Computed values

hexagonal Cu3Ag3Al2 [P-62m, no. 189] | PET-OMAD-S (machine-learned potential) | lowest optical phonon at the zone centre (negative if imaginary) 49.00 cm⁻¹
orthorhombic ordered CaCd0.5Zn0.5TeSe [Pmm2, no. 25] | r²SCAN | lowest optical phonon at the zone centre (negative if imaginary) 29.46 cm⁻¹ | mean electronic relative permittivity 5.288 | long-wavelength refractive index (mean over directions) 2.300
tetragonal Mn2AlGe [I4mm, no. 107], ε = +2% along [110], all other strain components zero | r²SCAN | lowest optical phonon at the zone centre (negative if imaginary) 110.3 cm⁻¹
monoclinic MgNb2O6 [C2/m, no. 12] | r²SCAN | lowest optical phonon at the zone centre (negative if imaginary) -90.98 cm⁻¹ | mean electronic relative permittivity 4.124 | long-wavelength refractive index (mean over directions) 2.031
Nb2V2GeSi [P4mm] | PBEsol | lowest optical phonon at the zone centre (negative if imaginary) 127.9 cm⁻¹
triclinic Al2SeSI2 [P-1, no. 2] | r²SCAN+D3(BJ) | lowest optical phonon at the zone centre (negative if imaginary) 28.87 cm⁻¹
orthorhombic Mg4MnSe2Te3 [Imm2, no. 44] | r²SCAN (remark: not the ground state) | lowest optical phonon at the zone centre (negative if imaginary) 39.79 cm⁻¹
CrB-type VB | HSE06 | lowest optical phonon at the zone centre (negative if imaginary) 268.2 cm⁻¹
orthorhombic MgSiPSb [I212121, no. 24] | PBEsol | lowest optical phonon at the zone centre (negative if imaginary) 69.40 cm⁻¹
monoclinic In2C3N6 [C2/m, no. 12] | PBEsol | lowest optical phonon at the zone centre (negative if imaginary) 82.99 cm⁻¹ | mean electronic relative permittivity 5.548 | long-wavelength refractive index (mean over directions) 2.356
Pb5S3Se2 [R-3m], -4.5% uniaxial strain along [0001], other dimensions held | SevenNet-l3i5 (machine-learned potential) | lowest optical phonon at the zone centre (negative if imaginary) 29.73 cm⁻¹
Pt2Pd2Zn [Immm] | r²SCAN | lowest optical phonon at the zone centre (negative if imaginary) 56.25 cm⁻¹
cubic V6PtGa [Pm-3, no. 200] | PBEsol | lowest optical phonon at the zone centre (negative if imaginary) 137.4 cm⁻¹
VRu2Zn [P4/mmm], at 16 GPa | HSE06 | lowest optical phonon at the zone centre (negative if imaginary) 132.4 cm⁻¹
uzonite (As4S5) | MACE-MPA-0+D3(BJ) (machine-learned potential) | lowest optical phonon at the zone centre (negative if imaginary) 24.16 cm⁻¹
orthorhombic VWAuPt [Pmmm, no. 47], in the VWRhPt lattice | r²SCAN | lowest optical phonon at the zone centre (negative if imaginary) 90.56 cm⁻¹
tetragonal Ba2Ga [I4/mcm, no. 140] | PET-MAD-S 1.6 (machine-learned potential) | lowest optical phonon at the zone centre (negative if imaginary) -60.31 cm⁻¹
TiNbMoPt [F-43m] | BEEF-vdW | lowest optical phonon at the zone centre (negative if imaginary) 142.6 cm⁻¹
Cu2GaBS4 [I-4], +4.5% uniaxial strain along [100], other dimensions held | PET-OMAD-S+D3(BJ) (machine-learned potential) | lowest optical phonon at the zone centre (negative if imaginary) 81.78 cm⁻¹
tetragonal Tl4GeBi2S [I-42m, no. 121] | SevenNet-l3i5 (machine-learned potential) | lowest optical phonon at the zone centre (negative if imaginary) 15.64 cm⁻¹
tetragonal Ti2Rh [I4/mmm, no. 139] | rev-vdW-DF2 | lowest optical phonon at the zone centre (negative if imaginary) 173.0 cm⁻¹
ZrCr2 [Fd-3m], on the lattice of TaCr2 | r²SCAN | lowest optical phonon at the zone centre (negative if imaginary) 215.6 cm⁻¹
trigonal Sc2S [P-3m1, no. 164], +1.2% uniaxial strain parallel to [1-100] | HSE06 | lowest optical phonon at the zone centre (negative if imaginary) 178.9 cm⁻¹
tetragonal HfAuAg2 [I4/mmm, no. 139] | PET-OMat-S (machine-learned potential) | lowest optical phonon at the zone centre (negative if imaginary) 90.17 cm⁻¹